Calculated properties

Task: estimate the MACE-MPA-0 (machine-learned potential) result for Fe₅CuSe₆ (R3̄).
Answer: bulk modulus B0 55 GPa